Relaxed structures from a DFT study of an N vacancy near the interface of Al2SiO5 on GaN(0001)

They can include metastable forms and reference structures, such as a clean host or a free molecule. Learned potentials proposed many of the starting structures, and made any amorphous part.

A periodic cell (Al30Ga75H4N74O76Si15, charge +2, net moment 1 μB), relaxed in HSE06:
274
Lattice="11.4785 0 0 -0.4415 11.47 0 0.5053 -0.5656 23.5528" pbc="T T T"
N 1.057 10.102 0.01
N 3.615 0.927 0.062
N 0.496 1.688 0.055
N 8.086 5.574 0.123
N 10.4 7.811 0.053
N 7.306 8.625 0.075
N 9.437 10.877 0.071
N 5.028 6.337 0.2
Ga 8.488 0.71 0.523
Ga 5.408 1.51 0.532
Ga 7.572 3.744 0.581
Ga 5.904 9.861 0.569
Ga 2.853 10.568 0.604
Ga 2.279 2.207 0.672
Ga 10.663 2.979 0.653
Ga 4.513 4.529 0.663
Ga 1.376 5.128 0.728
Ga 9.898 6.018 0.662
Ga 0.604 8.383 0.746
Ga 9.023 9.087 0.719
Ga -0.275 11.386 0.698
Ga 6.814 6.883 0.76
Ga 3.817 7.65 0.775
N 8.506 0.684 2.49
N 5.431 1.454 2.5
N 7.622 3.751 2.536
N 5.876 9.884 2.534
N 2.323 2.218 2.594
N 10.707 2.983 2.588
N 4.526 4.51 2.601
N 1.448 5.284 2.619
N 9.856 6.047 2.6
N 0.595 8.345 2.642
N 8.996 9.103 2.635
N 2.792 10.624 2.561
N -0.299 11.383 2.615
N 6.771 6.827 2.667
N 3.658 7.585 2.658
Ga 6.75 0.193 3.189
Ga 3.672 0.941 3.204
Ga 0.558 1.708 3.247
Ga 8.93 2.465 3.192
Ga 5.863 3.23 3.197
Ga 8.085 5.52 3.237
Ga 7.204 8.626 3.248
Ga 9.398 10.903 3.232
Ga 2.784 3.989 3.258
Ga 11.145 4.758 3.257
Ga 4.998 6.282 3.254
Ga 1.902 7.062 3.281
Ga 10.294 7.821 3.277
Ga 4.122 9.394 3.253
Ga 1.045 10.142 3.272
N 6.75 0.184 5.139
N 8.951 2.466 5.135
N 5.862 3.237 5.139
N 3.656 0.939 5.154
N 0.567 1.7 5.184
N 2.769 3.993 5.184
N 11.169 4.76 5.179
N 8.08 5.527 5.171
N 4.979 6.296 5.179
N 1.896 7.063 5.203
N 10.297 7.833 5.202
N 7.191 8.61 5.182
N 4.105 9.367 5.182
N 1.022 10.13 5.201
N 9.4 10.895 5.169
Ga 0.124 -0.081 5.842
Ga 8.514 0.692 5.801
Ga 5.42 1.457 5.787
Ga 2.335 2.207 5.827
Ga 10.713 2.973 5.8
Ga 7.628 3.736 5.787
Ga 4.541 4.51 5.805
Ga 1.454 5.274 5.824
Ga 9.846 6.041 5.808
Ga 6.747 6.813 5.799
Ga 3.67 7.579 5.828
Ga 8.959 9.111 5.822
Ga 5.864 9.877 5.827
Ga 2.784 10.634 5.85
Ga 0.584 8.351 5.852
N 8.524 0.688 7.74
N 5.41 1.462 7.724
N 10.721 2.975 7.738
N 7.629 3.734 7.725
N 4.527 4.514 7.739
N 9.855 6.042 7.734
N 6.733 6.805 7.734
N 11.593 -0.092 7.794
N 2.328 2.203 7.78
N 1.455 5.28 7.754
N 3.667 7.575 7.76
N 0.593 8.364 7.791
N 8.956 9.097 7.761
N 5.85 9.869 7.766
N 2.775 10.621 7.798
Ga 6.745 0.198 8.349
Ga 8.074 5.534 8.318
Ga 3.67 0.929 8.412
Ga 0.547 1.698 8.397
Ga 8.96 2.473 8.378
Ga 5.851 3.247 8.361
Ga 2.771 4.005 8.389
Ga 11.17 4.757 8.362
Ga 4.968 6.29 8.402
Ga 1.911 7.064 8.4
Ga 10.3 7.827 8.376
Ga 7.183 8.585 8.383
Ga 9.375 10.871 8.427
Ga 4.091 9.335 8.457
Ga 1.017 10.145 8.48
N 8.089 5.546 10.236
N 6.742 0.221 10.264
N 8.97 2.489 10.331
N 5.842 3.265 10.296
N 2.75 4.005 10.344
N 11.176 4.749 10.301
N 4.956 6.267 10.347
N 1.912 7.056 10.325
N 10.331 7.809 10.305
N 7.166 8.57 10.319
N 3.672 0.925 10.369
N 0.527 1.691 10.354
N 4.084 9.305 10.416
N 9.335 10.855 10.394
N 1.006 10.177 10.481
Ga 9.845 6.036 10.849
Ga 5.443 1.466 10.915
Ga 2.313 2.204 10.865
Ga 7.62 3.791 10.853
Ga 1.438 5.298 10.934
Ga 6.735 6.775 10.883
Ga 0.602 8.33 10.94
Ga 5.87 9.887 10.908
Ga 11.509 -0.068 11.031
Ga 8.47 0.711 10.951
Ga 10.719 3 10.969
Ga 4.519 4.51 10.994
Ga 8.939 9.019 11.003
Ga 3.653 7.512 11.113
Ga 2.832 10.616 11.122
H 9.087 8.668 12.488
O 6.018 10.366 12.616
O 2.284 2.041 12.728
O 7.596 3.815 12.7
O 9.776 5.652 12.686
O 6.823 6.379 12.663
O 1 8.243 12.746
O 8.389 1.067 12.817
O 5.516 1.798 12.777
O 4.178 4.153 12.833
O 1.134 5.476 12.816
O 11.113 0.349 12.879
O 11.131 3.141 12.873
O 3.567 7.032 12.888
O 3.272 10.656 12.913
Al 7.167 2.246 13.407
Al 0.644 1.75 13.479
Al 3.926 2.237 13.503
Al 11.119 4.818 13.465
Al 8.181 5.432 13.49
Al 2.13 6.63 13.742
Al 9.542 0.161 13.857
O 8.178 10.068 14.001
Si 6.49 10.066 14.085
Al 6.339 7.05 14.249
Si 0.595 8.839 14.19
Si 4.278 4.761 14.362
Si 2.87 10.877 14.434
O 10.538 8.829 14.518
O 1.375 10.206 14.527
O 8.116 7.044 14.576
O 5.941 8.652 14.596
O 3.545 0.998 14.759
O 5.481 5.659 14.823
Al 8.859 8.61 14.834
O 8.69 4.537 14.912
O 4.26 3.229 15.001
O 2.829 5.299 14.978
O 1.211 7.536 15.044
O 0.866 1.632 15.123
O 7.246 2.35 15.085
O 6.559 -0.326 15.191
O 11.136 5.273 15.234
O 9.739 0.709 15.448
O 3.582 10.344 15.859
Si 9.71 4.832 16.046
Al 11.548 6.791 16.339
Al 3.887 2.127 16.394
O 8.598 9.134 16.435
Si 6.774 2.405 16.561
Al 1.14 1.177 16.711
Al 2.387 4.634 16.684
Al 5.229 10.984 16.652
O 5.462 1.412 16.803
Al 9.434 1.051 17.04
O 1.309 3.287 17.04
O 9.926 3.548 17.003
O 9.706 6.209 16.961
O 0.758 10.835 16.995
O 6.488 3.835 17.191
O 1.505 6.097 17.184
O 2.815 1.08 17.323
O 4.097 7.236 17.253
O 11.277 8.221 17.305
O 3.792 3.755 17.435
Al 2.667 10.746 17.403
O 7.827 1.612 17.588
O 6.753 6.751 17.772
Si 8.135 9.606 17.846
O 6.536 10.06 17.786
Al 11.355 3.232 17.934
Al 2.495 7.419 17.916
Si 0.415 9.532 17.919
O 11.123 1.396 17.973
O 2.039 9.139 18.083
O 9.355 -0.391 18.235
Al 8.453 6.75 18.241
O 4.244 10.8 18.225
Si 5.306 7.107 18.299
Al 5.277 3.987 18.42
O 8.464 8.416 18.885
O 4.86 5.652 19.175
O 11.224 10.148 19.229
Al 10.714 0.084 19.298
O 8.737 5.374 19.344
Al 5.459 10.101 19.262
Al 7.397 1.787 19.405
O 11.183 4.077 19.438
O 5.099 8.313 19.398
O 2.451 6.8 19.511
O 9.015 2.603 19.593
O 5.992 2.828 19.588
Si 9.579 4.14 19.812
O 7.12 0.085 19.978
Si 3.486 5.871 20.196
O 3.062 4.411 20.578
O 10.651 0.934 20.91
O 5.378 10.041 21.129
O 1.699 -0.373 21.337
O 2.975 9.069 21.263
O 7.514 1.994 21.367
O 1.355 2.695 21.375
O 9.887 3.86 21.448
O 6.302 4.452 21.439
O 0.321 5.919 21.387
O 9.475 7.296 21.364
O 6.431 7.462 21.431
O 0.335 8.571 21.406
O 8.068 9.864 21.368
Al 9.314 2.127 21.539
O 4.577 2.204 21.535
Al 11.71 4.199 21.546
O 4.12 6.6 21.508
Al 4.617 8.433 21.455
Si 6.778 10.807 21.499
Si 6.081 2.859 21.564
Al 3.113 3.123 21.691
Al 8.014 8.141 21.708
Al 0.815 1.034 21.754
Si 11.003 7.236 21.82
Si 1.569 9.565 21.762
Al 5.744 5.961 21.933
H 4.111 0.404 22.595
H 9.931 10.237 22.607
H 8.609 5.048 22.66
N 7.204 -0.332 23.275
N 9.438 1.922 23.434
N 6.296 2.732 23.469
N 3.228 3.468 23.549
N 11.677 4.175 23.521
N 4.653 8.73 23.485

A periodic cell (Al30Ga75H4N74O76Si15, charge +1), relaxed in HSE06:
274
Lattice="11.4785 0 0 -0.4415 11.47 0 0.5053 -0.5656 23.5528" pbc="T T T"
N 2.708 4.069 0.015
N 11.201 4.765 0.016
N 1.058 10.065 0.021
N 3.604 0.938 0.078
N 0.499 1.68 0.069
N 8.074 5.581 0.135
N 10.426 7.81 0.069
N 7.311 8.621 0.101
N 9.44 10.872 0.077
N 4.986 6.353 0.222
Ga 8.495 0.707 0.523
Ga 5.403 1.504 0.538
Ga 7.58 3.747 0.589
Ga 5.875 9.825 0.582
Ga 2.843 10.565 0.605
Ga 2.269 2.247 0.682
Ga 10.694 3 0.667
Ga 4.501 4.54 0.672
Ga 1.444 5.361 0.697
Ga 9.897 6.029 0.673
Ga 3.594 7.581 0.733
Ga 0.756 8.222 0.708
Ga 9.051 9.072 0.726
Ga -0.258 11.356 0.698
Ga 6.775 6.886 0.773
N 8.505 0.684 2.494
N 5.431 1.454 2.506
N 7.622 3.75 2.545
N 5.875 9.882 2.545
N 2.323 2.221 2.606
N 10.708 2.982 2.602
N 4.525 4.509 2.613
N 1.452 5.291 2.638
N 9.853 6.047 2.613
N 0.6 8.336 2.643
N 8.997 9.101 2.644
N 2.792 10.625 2.568
N -0.298 11.381 2.62
N 6.767 6.825 2.681
N 3.65 7.583 2.668
Ga 6.748 0.189 3.186
Ga 3.667 0.938 3.2
Ga 0.56 1.704 3.244
Ga 8.933 2.465 3.191
Ga 5.86 3.232 3.197
Ga 11.163 4.763 3.245
Ga 8.085 5.523 3.238
Ga 4.983 6.295 3.243
Ga 7.206 8.624 3.245
Ga 4.115 9.375 3.239
Ga 9.4 10.901 3.228
Ga 2.771 4 3.251
Ga 1.901 7.064 3.305
Ga 10.313 7.826 3.267
Ga 1.04 10.121 3.256
N 6.75 0.184 5.142
N 8.95 2.465 5.139
N 5.862 3.235 5.144
N 3.656 0.938 5.157
N 0.567 1.698 5.188
N 2.769 3.992 5.19
N 11.168 4.759 5.182
N 8.078 5.525 5.178
N 4.978 6.295 5.183
N 1.894 7.064 5.232
N 10.297 7.833 5.205
N 7.19 8.609 5.186
N 4.104 9.367 5.184
N 1.021 10.128 5.2
N 9.399 10.894 5.171
Ga 0.125 -0.084 5.834
Ga 8.514 0.69 5.797
Ga 5.419 1.456 5.783
Ga 2.335 2.207 5.821
Ga 10.714 2.974 5.793
Ga 7.627 3.735 5.784
Ga 4.539 4.511 5.798
Ga 1.453 5.272 5.822
Ga 9.848 6.041 5.8
Ga 6.744 6.811 5.793
Ga 3.672 7.58 5.826
Ga 8.959 9.109 5.815
Ga 5.861 9.876 5.82
Ga 2.782 10.631 5.84
Ga 0.582 8.353 5.851
N 8.523 0.687 7.741
N 5.409 1.461 7.725
N 10.72 2.973 7.737
N 7.628 3.733 7.727
N 4.527 4.513 7.74
N 9.854 6.041 7.734
N 6.732 6.804 7.735
N 11.591 -0.093 7.795
N 2.327 2.201 7.781
N 1.453 5.277 7.758
N 3.668 7.575 7.764
N 0.59 8.365 7.796
N 8.955 9.096 7.761
N 5.848 9.869 7.766
N 2.774 10.62 7.798
Ga 6.744 0.197 8.344
Ga 8.073 5.534 8.312
Ga 3.669 0.927 8.407
Ga 0.546 1.696 8.39
Ga 8.96 2.471 8.372
Ga 5.85 3.246 8.356
Ga 2.771 4.003 8.384
Ga 11.168 4.756 8.357
Ga 4.968 6.288 8.397
Ga 1.91 7.063 8.393
Ga 10.298 7.826 8.371
Ga 7.181 8.585 8.376
Ga 9.374 10.869 8.422
Ga 4.09 9.335 8.452
Ga 1.016 10.145 8.475
N 8.087 5.545 10.234
N 6.741 0.221 10.262
N 8.969 2.487 10.329
N 5.841 3.263 10.294
N 2.749 4.002 10.342
N 11.174 4.747 10.3
N 4.954 6.266 10.347
N 1.911 7.054 10.322
N 10.33 7.808 10.304
N 7.163 8.569 10.316
N 3.671 0.924 10.368
N 0.526 1.689 10.352
N 4.082 9.305 10.415
N 9.331 10.852 10.393
N 1.005 10.176 10.482
Ga 7.619 3.79 10.848
Ga 9.844 6.035 10.842
Ga 8.468 0.71 10.948
Ga 5.442 1.465 10.912
Ga 2.311 2.202 10.86
Ga 1.437 5.296 10.925
Ga 6.733 6.774 10.878
Ga 0.602 8.328 10.934
Ga 5.867 9.887 10.904
Ga 11.506 -0.071 11.026
Ga 10.718 2.998 10.963
Ga 4.517 4.507 10.989
Ga 8.936 9.016 11
Ga 3.652 7.511 11.108
Ga 2.831 10.615 11.119
H 9.076 8.656 12.483
O 6.002 10.369 12.613
O 2.281 2.042 12.726
O 7.593 3.817 12.697
O 9.776 5.65 12.682
O 6.823 6.383 12.661
O 1.002 8.238 12.742
O 8.385 1.072 12.814
O 5.514 1.8 12.776
O 4.177 4.153 12.83
O 1.134 5.472 12.81
O 11.106 0.349 12.874
O 11.129 3.137 12.871
O 3.563 7.034 12.885
O 3.269 10.66 12.912
Al 7.163 2.249 13.408
Al 0.641 1.745 13.474
Al 3.922 2.235 13.503
Al 11.119 4.815 13.457
Al 8.179 5.436 13.482
Al 2.123 6.632 13.735
Al 9.536 0.165 13.857
O 8.167 10.074 13.984
Si 6.481 10.069 14.079
Al 6.342 7.051 14.249
Si 0.589 8.837 14.183
Si 4.275 4.761 14.358
Si 2.87 10.876 14.435
O 10.529 8.857 14.491
O 1.379 10.196 14.523
O 8.12 7.053 14.571
O 5.937 8.652 14.589
O 3.541 0.997 14.758
O 5.48 5.659 14.815
Al 8.855 8.623 14.823
O 8.668 4.545 14.909
O 4.251 3.23 14.998
O 2.827 5.303 14.971
O 1.188 7.526 15.035
O 0.86 1.606 15.115
O 7.241 2.345 15.086
O 6.55 -0.328 15.19
O 11.127 5.26 15.226
O 9.725 0.71 15.449
O 3.583 10.342 15.858
Si 9.702 4.812 16.036
Al 11.54 6.776 16.344
Al 3.882 2.129 16.399
O 8.595 9.166 16.415
Si 6.769 2.405 16.564
Al 1.138 1.162 16.706
Al 2.389 4.633 16.679
Al 5.233 10.986 16.66
O 5.456 1.41 16.799
Al 9.433 1.078 17.041
O 1.308 3.286 17.007
O 9.92 3.498 16.953
O 9.712 6.18 16.968
O 0.763 10.823 16.986
O 6.474 3.841 17.174
O 1.507 6.096 17.175
O 4.104 7.224 17.239
O 2.812 1.073 17.322
O 11.262 8.219 17.288
O 3.787 3.752 17.433
Al 2.668 10.737 17.404
O 7.819 1.618 17.595
O 6.763 6.743 17.755
Si 8.142 9.618 17.837
O 6.542 10.075 17.788
Al 11.352 3.228 17.904
Al 2.506 7.41 17.912
Si 0.411 9.522 17.912
O 11.135 1.392 17.965
O 2.035 9.125 18.071
O 9.359 -0.379 18.233
O 4.244 10.792 18.227
Al 8.456 6.739 18.25
Si 5.316 7.101 18.286
Al 5.276 3.984 18.421
O 8.479 8.416 18.857
O 4.868 5.651 19.162
O 11.224 10.147 19.217
Al 10.717 0.086 19.302
Al 5.461 10.09 19.268
Al 7.395 1.797 19.425
O 11.174 4.101 19.373
O 8.732 5.367 19.354
O 5.119 8.308 19.373
O 2.456 6.784 19.5
O 9.023 2.604 19.594
O 5.985 2.827 19.573
Si 9.601 4.141 19.809
O 7.121 0.09 19.999
Si 3.498 5.865 20.19
O 3.087 4.401 20.57
O 10.658 0.934 20.911
O 5.376 10.029 21.13
O 2.969 9.068 21.255
O 1.689 -0.382 21.35
O 7.519 2.023 21.372
O 1.355 2.708 21.398
O 9.922 3.854 21.442
O 6.289 4.458 21.449
O 0.315 5.916 21.385
O 9.474 7.296 21.382
O 0.333 8.564 21.399
O 8.063 9.848 21.369
Al 9.325 2.13 21.547
O 4.122 6.604 21.496
O 6.429 7.461 21.451
Al 4.602 8.438 21.508
Si 6.777 10.793 21.512
O 4.582 2.213 21.552
Si 6.084 2.868 21.611
Al 11.723 4.21 21.642
Al 3.119 3.141 21.719
Al 8.012 8.131 21.745
Al 0.821 1.035 21.771
Si 11.005 7.234 21.843
Si 1.565 9.553 21.783
Al 5.732 5.966 21.964
H 4.098 0.415 22.612
H 9.938 10.228 22.614
H 8.596 5.062 22.672
N 7.201 -0.337 23.279
N 9.451 1.928 23.442
N 6.298 2.734 23.487
N 4.632 8.703 23.506

A periodic cell (Al30Ga75H4N74O76Si15, net moment 1 μB), relaxed in HSE06:
274
Lattice="11.4785 0 0 -0.4415 11.47 0 0.5053 -0.5656 23.5528" pbc="T T T"
N 5.789 3.324 0.023
N 2.698 4.046 0.034
N 11.137 4.703 0.037
N 1.058 10.104 0.009
N 3.614 0.945 0.094
N 0.492 1.674 0.073
N 10.476 7.813 0.083
N 7.336 8.62 0.121
N 9.44 10.87 0.088
N 8.067 5.593 0.158
N 4.943 6.392 0.248
Ga 8.496 0.701 0.525
Ga 5.404 1.495 0.566
Ga 7.601 3.76 0.625
Ga 5.911 9.842 0.587
Ga 2.847 10.559 0.597
Ga 2.265 2.244 0.689
Ga 10.672 2.969 0.679
Ga 4.456 4.582 0.714
Ga 1.394 5.375 0.674
Ga 9.914 6.038 0.683
Ga 3.519 7.676 0.734
Ga 0.911 8.161 0.692
Ga 9.092 9.056 0.729
Ga -0.25 11.348 0.696
Ga 6.752 6.895 0.784
N 8.511 0.677 2.503
N 5.438 1.447 2.529
N 2.327 2.205 2.618
N 10.707 2.961 2.619
N 7.631 3.745 2.573
N 4.525 4.507 2.646
N 9.86 6.038 2.628
N 0.615 8.317 2.648
N 5.89 9.88 2.557
N 2.803 10.616 2.572
N -0.29 11.369 2.626
N 1.455 5.259 2.663
N 6.774 6.818 2.695
N 3.672 7.579 2.699
N 9.011 9.091 2.654
Ga 6.757 0.182 3.197
Ga 3.668 0.925 3.204
Ga 0.565 1.688 3.247
Ga 8.938 2.453 3.205
Ga 5.861 3.23 3.205
Ga 11.172 4.748 3.246
Ga 8.096 5.524 3.246
Ga 7.219 8.618 3.244
Ga 4.125 9.366 3.241
Ga 1.05 10.097 3.242
Ga 9.41 10.891 3.225
Ga 2.765 3.987 3.263
Ga 4.987 6.299 3.254
Ga 1.914 7.042 3.297
Ga 10.337 7.817 3.26
N 6.756 0.178 5.155
N 3.661 0.929 5.166
N 0.571 1.688 5.198
N 8.953 2.455 5.154
N 5.867 3.228 5.156
N 2.776 3.978 5.209
N 11.167 4.748 5.193
N 8.083 5.52 5.19
N 4.987 6.287 5.2
N 1.901 7.052 5.239
N 10.303 7.825 5.21
N 7.197 8.603 5.192
N 4.111 9.364 5.194
N 1.027 10.119 5.2
N 9.404 10.887 5.176
Ga 0.133 -0.096 5.83
Ga 8.52 0.68 5.801
Ga 5.422 1.448 5.785
Ga 2.339 2.196 5.824
Ga 10.719 2.965 5.794
Ga 7.632 3.729 5.786
Ga 4.543 4.504 5.801
Ga 1.456 5.262 5.817
Ga 9.854 6.035 5.799
Ga 6.749 6.806 5.795
Ga 3.675 7.573 5.821
Ga 0.59 8.343 5.843
Ga 8.967 9.099 5.81
Ga 5.867 9.868 5.821
Ga 2.786 10.622 5.838
N 8.527 0.679 7.747
N 5.411 1.454 7.73
N 10.723 2.965 7.742
N 7.631 3.727 7.733
N 4.53 4.507 7.746
N 9.857 6.035 7.738
N 6.736 6.8 7.742
N 11.594 -0.101 7.796
N 2.329 2.192 7.789
N 1.455 5.27 7.761
N 3.67 7.57 7.766
N 0.594 8.36 7.796
N 8.958 9.09 7.763
N 5.852 9.863 7.771
N 2.776 10.614 7.801
Ga 6.747 0.191 8.341
Ga 8.076 5.529 8.309
Ga 3.671 0.919 8.406
Ga 0.547 1.688 8.388
Ga 8.963 2.465 8.37
Ga 5.852 3.24 8.354
Ga 2.772 3.997 8.379
Ga 11.171 4.749 8.352
Ga 4.969 6.284 8.393
Ga 1.913 7.056 8.386
Ga 10.302 7.821 8.365
Ga 7.185 8.58 8.375
Ga 4.092 9.329 8.448
Ga 9.378 10.862 8.42
Ga 1.019 10.138 8.471
N 8.088 5.541 10.233
N 6.743 0.217 10.259
N 8.97 2.483 10.328
N 5.841 3.258 10.293
N 2.748 3.998 10.339
N 11.173 4.741 10.298
N 4.954 6.263 10.344
N 1.911 7.05 10.319
N 10.331 7.804 10.301
N 7.165 8.566 10.317
N 3.673 0.918 10.37
N 0.525 1.683 10.353
N 4.083 9.3 10.414
N 9.333 10.846 10.394
N 1.006 10.172 10.482
Ga 7.619 3.785 10.841
Ga 9.845 6.031 10.835
Ga 8.47 0.705 10.943
Ga 5.444 1.461 10.908
Ga 2.311 2.198 10.854
Ga 1.437 5.292 10.919
Ga 6.732 6.771 10.871
Ga 0.602 8.325 10.928
Ga 5.867 9.884 10.899
Ga 11.507 -0.076 11.026
Ga 10.718 2.994 10.959
Ga 4.517 4.504 10.98
Ga 8.938 9.011 10.998
Ga 3.651 7.507 11.103
Ga 2.831 10.61 11.119
H 9.076 8.643 12.48
O 5.992 10.379 12.605
O 2.276 2.041 12.719
O 7.591 3.815 12.689
O 9.773 5.651 12.675
O 6.819 6.379 12.655
O 0.995 8.24 12.738
O 8.387 1.07 12.806
O 5.513 1.798 12.77
O 4.169 4.154 12.816
O 1.125 5.473 12.802
O 11.104 0.347 12.872
O 11.124 3.135 12.869
O 3.553 7.034 12.88
O 3.262 10.646 12.913
Al 7.164 2.246 13.399
Al 0.639 1.743 13.472
Al 3.919 2.231 13.492
Al 11.113 4.814 13.453
Al 8.175 5.437 13.47
Al 2.112 6.634 13.728
Al 9.532 0.164 13.856
O 8.159 10.074 13.968
Si 6.473 10.069 14.069
Al 6.337 7.048 14.243
Si 0.581 8.839 14.178
Si 4.261 4.761 14.345
Si 2.863 10.874 14.435
O 10.52 8.862 14.481
O 1.371 10.196 14.523
O 8.114 7.056 14.562
O 5.927 8.649 14.566
O 3.534 0.996 14.745
O 5.461 5.666 14.8
Al 8.847 8.628 14.815
O 8.661 4.551 14.895
O 4.247 3.228 14.976
O 2.81 5.3 14.956
O 1.175 7.526 15.027
O 0.86 1.607 15.111
O 7.268 2.318 15.073
O 6.544 -0.336 15.183
O 11.12 5.263 15.219
O 9.728 0.702 15.448
O 3.576 10.348 15.859
Si 9.692 4.813 16.027
Al 11.528 6.783 16.344
Al 3.881 2.143 16.39
O 8.576 9.178 16.4
Si 6.77 2.421 16.545
Al 1.133 1.179 16.708
Al 2.364 4.64 16.666
Al 5.231 11.007 16.658
O 5.455 1.42 16.762
O 9.906 3.487 16.923
Al 9.42 1.093 17.035
O 1.287 3.29 16.998
O 9.706 6.179 16.962
O 0.764 10.837 16.989
O 6.451 3.887 17.062
O 1.497 6.108 17.166
O 4.096 7.246 17.221
O 2.812 1.088 17.312
O 11.253 8.237 17.269
O 3.769 3.775 17.39
Al 2.664 10.749 17.407
O 7.814 1.644 17.584
O 6.758 6.757 17.724
Si 8.139 9.633 17.827
O 6.543 10.101 17.785
Al 11.328 3.232 17.894
Al 2.504 7.417 17.911
Si 0.402 9.533 17.909
O 11.125 1.401 17.961
O 2.026 9.132 18.07
O 9.356 -0.37 18.219
Al 8.442 6.745 18.247
O 4.243 10.807 18.223
Al 5.279 4.016 18.347
Si 5.312 7.115 18.267
O 8.477 8.425 18.839
O 4.867 5.667 19.131
O 11.202 10.152 19.208
Al 10.703 0.097 19.306
O 11.142 4.127 19.335
O 5.134 8.32 19.349
Al 5.461 10.097 19.262
Al 7.349 1.844 19.433
O 5.941 2.827 19.413
O 8.707 5.375 19.351
O 2.457 6.775 19.489
O 9.001 2.616 19.599
Si 9.587 4.154 19.809
O 7.163 0.127 20.02
Si 3.51 5.87 20.185
O 3.119 4.405 20.577
O 10.648 0.95 20.911
O 5.392 10.045 21.105
O 1.677 -0.367 21.317
O 2.983 9.102 21.255
O 7.489 2.094 21.386
O 1.362 2.72 21.402
O 9.915 3.862 21.436
O 0.314 5.901 21.393
O 9.497 7.307 21.396
O 0.361 8.557 21.389
O 8.067 9.839 21.377
Al 9.306 2.144 21.55
O 6.252 4.458 21.473
O 4.13 6.634 21.477
O 6.446 7.456 21.459
Al 4.61 8.468 21.537
Si 6.793 10.8 21.511
O 4.622 2.233 21.57
Al 3.136 3.151 21.733
Al 11.713 4.204 21.7
Al 0.821 1.047 21.774
Si 6.092 2.892 21.789
Al 8.026 8.124 21.77
Si 1.57 9.575 21.787
Si 11.03 7.235 21.863
Al 5.714 5.98 21.991
H 4.113 0.421 22.628
H 9.939 10.224 22.625
H 8.596 5.067 22.694
N 7.215 -0.313 23.275
N 9.427 1.919 23.445
N 4.699 8.769 23.493
